First-principles data

According to HSE06, ordered AlSe0.5S0.5 [P-6m2, hexagonal] (P-6m2 order with 0% unlike pairs) (remark: doubtful: it includes the strain energy of another functional's geometry) has a total energy minus that of the P-6m2 configuration in which 33% of pairs are unlike of -0.050 meV atom⁻¹. According to PET-OMat-S (machine-learned potential), TaAsCl [P6_3mc, hexagonal] (remark: doubtful: it includes the strain energy of another functional's geometry) has a total energy minus that of the P-6m2 configuration in which 33% of pairs are unlike of -82.50 meV atom⁻¹. According to PBE+D4, Ga2SeS [P-6m2] (P-6m2 order with 0% unlike pairs) (remark: doubtful: it includes the strain energy of another functional's geometry) has a total energy minus that of the P-6m2 configuration in which 33% of pairs are unlike of 0.392 meV atom⁻¹. At the PET-MAD-S 1.6 (machine-learned potential) level, ScTaInC [P-3m1, trigonal] (P3m1 order with 0% unlike pairs) shows a total energy minus that of the P-6m2 configuration in which 33% of pairs are unlike of 49.34 meV atom⁻¹. According to PBE+D3(BJ), ordered InSe0.5S0.5 [P-6m2, hexagonal] (P-6m2 order with 0% unlike pairs) has a total energy minus that of the P-6m2 configuration in which 33% of pairs are unlike of -0.702 meV atom⁻¹.